Within r²SCAN, Gd-doped wurtzite AlN with Gd on 8.33% of cation sites ((0001) film at +2% biaxial strain, one quasi-random Al44Gd4N48 cell, uniform polarization reversal through the layered hexagonal structure) (remark: the same calculation in r2SCAN+rVV10 missed its lab check; real films switch at far lower fields) is found to have an intrinsic switching field from the maximum slope of the energy path, forward of 28.1 MV/cm and an intrinsic E_c from the steepest slope of the path (backward) of 27.8 MV/cm.
Within r2SCAN+rVV10//rev-vdW-DF2, Mo(PhMe)2 adsorbed on Mo(110) (remark: the same calculation in rev-vdW-DF2 missed its lab check) is found to have a chemisorption or physisorption energy (negative if bound) of -2.34 eV and a formation energy referenced to solid Mo and gas-phase CH₄ and H₂ of 14.75 eV.
Within r²SCAN, the rock-salt TaC(001) / fcc Rh(111) junction (listed from the bottom up, matched at 3:5 surface cells, strained by up to 2.2%, each crystal's close-packed rows turned from the last one's by 14°) (remark: this method missed its lab check; an idealized interface; it has moments that may be an artifact) is found to have a work of adhesion per unit area for rhodium atop TaC of 3.06 J m-2.
Within DD-RSH-CAM, substitutional K on the Ga site (K_Ga) in wurtzite gallium(III) nitride is found to have a 0–0 transition energy for electron capture starting from charge state -1 of 1.62 eV, a d_FC (electron capture, initial charge state -1) of 0.74 eV, a mean phonon energy of the q → q − 1 electron-capture transition with q = -1 of 57 meV, a lower bound on the HR factor for electron capture at charge -1 of 13.1, a configuration-coordinate crossing-point barrier for electron capture by the -1 charge state of 0.26 eV and an emission peak energy for radiative electron capture in charge state -1 of 0.88 eV.
Within rev-vdW-DF2, the band of the rock of NH2 bonded to Si (one mode per cell) at the reacting site before the step N-MoCl4* + NH3 → N-MoCl3(NH2)* + HCl (earlier: MoCl5 binds at N-H and loses Cl as HCl; one surface proton had also moved) on β-Si₃N₄(0001) with NH₂ and NH coverages of 6.0 and 6.0 nm⁻² (1.5 nm² cell) (remark: such values missed their lab check in r2SCAN+rVV10; less sure, as it couples to atoms that were held) is found to have a harmonic normal-mode frequency of 854 1/cm.
The Lomer dislocation in aluminum (Al) (space group Fm3̄m) (Burgers vector 1/2⟨110⟩, line along ⟨110⟩, glide plane (001), core structure: spread on (001), dipole array with cores 42 Å apart) was studied in GGA-PBEsol (remark: not checked against measurements), where its min. ΔV_Voronoi/V_bulk at the core equals -4.0 % and its maximum change in atomic Voronoi volume relative to bulk at the dislocation core equals 17.5 %.
Within a mean-field microkinetic model on rev-vdW-DF2 (worse than guessing on published processes), the IrAl film grown by thermal ALD from successive IrF₆, AlI₃ and H₂ exposures, in that order, on Al/Ir-terminated IrAl(110) (doses: 10 Pa for 2 s then 100 Pa for 10 s then 100 Pa for 10 s, with 5 s purges) (remark: this model missed its lab check; saturation is unsure, as dense layers rebuild the surface; the precursor may go on decomposing, so the real window may end far lower; the film may be impure; by-products leave only because the model's crowding weakens their binding; the window has gaps; a dose's limit may be the assumed depth at some temperatures) is found to have a bottom of the ALD process temperature window, scan of 50–400 °C of 275 °C.
A Zn atom (bonded to 4 O and 1 H; to 4 O without the defect; 1.77 Å from the defect) at interstitial H (charge -1; as H on metal; nearest metals Ga at 1.6 Å, Zn at 1.8 Å, Ga at 3.0 Å, Zn at 3.2 Å and Ga at 3.3 Å) in low-density non-crystalline InGaZnO₄ (mass density 5.24 g/cm³) was studied in LAK on r2SCAN geometries (remark: such values missed their lab check; a learned potential made the glass; usually not the lowest form at this charge), where its ⁶⁷Zn quadrupole coupling constant (C_Q) equals 29.1 MHz.
gaseous ReS3⁻ (singlet, anion of: rhenium trisulfide) was studied in ωB97X-D3(BJ), where its energy of zero-point vibrations equals 0.129 eV.
Within ωB97M-V/SMD//B3LYP-D4, the oxidation of the Ga–As bond in the GaAs cluster model Ga(OH)₂(H₂O)-AsH₂ by H₂O₂ in aqueous solution (2 further explicit waters, etchant at 1 mol/L, an alternative to the lowest path found, multistep oxidation) (remark: this method missed its lab check; probably too high, as this functional overestimates saddles with a long O-O bond; the metal has fewer neighbors than in many solids, so may react far more easily than its film; the metal may hold too few waters; ωB97M-V's barriers on metals are below measured ones) is found to have a Gibbs free energy of activation ΔG‡ at 25 °C for the greatest climb from the reactants or any previously reached minimum of 112.6 kJ/mol.
the reaction Ru(EtCp)2* → Ru(cyclo[C(CHCH3)CHCHCHCH])(EtCp)* + H* on Ru(0001) precovered with 5.0 H per nm² (1.59 nm² cell) was studied in harmonic transition-state theory on r2SCAN+rVV10//rev-vdW-DF2 (remark: the same calculation in rev-vdW-DF2 missed its lab check on clean surfaces' barriers; the search may have missed a lower arrangement of the layer; may be too fast, as any rise to the separated fragments isn't counted), where its log10(k_f/s⁻¹) at 200 °C equals 9.2, its log10(k_f/s⁻¹) at 300 °C equals 9.8 and its log10(k_f/s⁻¹) at 400 °C equals 10.3.
Within GGA-PBEsol, tetragonal ZrO₂ in P42/nmc with La at 6.25% and Y at 6.25% of the cation sites and O vacancies at 3.12% of the O sites for charge neutrality (stress-free, one quasi-random Zr28La2Y2O62 cell) (remark: not checked against measurements) is found to have an average ion-clamped dielectric constant ε_∞ of 5.43.
The band of the O-H stretch of hydrogen-bonded OH bonded to two Hf (one mode per cell) at the reacting site after the step O-H* + SiMe3Cl → O-SiMe3* + HCl on hydroxyl-terminated monoclinic HfO₂(1̄11) with 2.3 terminal and 2.3 bridged OH per nm² (1.3 nm² cell) was studied in r2SCAN+rVV10 (remark: the product may have lower forms), where its average bond length for the stretching mode equals 0.980 angstrom, its longitudinal Cartesian force constant between the bonded atoms equals 41.2 eV/Å² and its d(H···O) equals 1.96 angstrom.
An In atom (bonded to 6 O; 3.50 Å from the defect) at interstitial H (charge -1; as H on metal; nearest metals Zn at 1.7 Å, In at 1.8 Å, Zn at 2.6 Å, Ga at 3.2 Å and Zn at 3.2 Å) in In-Ga-Zn oxide (amorphous, 1:1:4 metal atomic ratio) was studied in LAK on r2SCAN geometries (remark: such values missed their lab check, which had only other elements; a learned potential made the glass; usually not the lowest form at this charge), where its QCC C_Q for In-115 equals -344 MHz.
Within GGA-PBEsol, perovskite CaTiO₃ with 1 substitutional Ca_Ti and 1 V_O in 8 formula units (lowest arrangement found, stress-free, space group P1, pseudocubic axes a ≤ b ≤ c) (remark: not checked against measurements; includes local shifts around the defects) is found to have a mean Ti polar displacement ⟨u_a⟩ of 0.000 angstrom, a polar displacement parallel to b averaged over titanium sites of 0.067 angstrom and an average Ti polar off-centering along c of 0.027 angstrom.
Within r2SCAN-D4/SMD//B3LYP-D4, water-induced Si–C bond rupture in a low-κ organosilicate modeled as a Si(OH)F₂-CH₃ cluster in aqueous solution (3 further explicit waters, in pure water, associative path) (remark: this method missed its lab check; the change with temperature is unreliable) is found to have a log10 of the Eyring rate constant per bond (s⁻¹) in pure water at 80 °C of -10.1 and a log10 of the Eyring rate constant per bond (s⁻¹) in pure water at 160 °C of -7.4.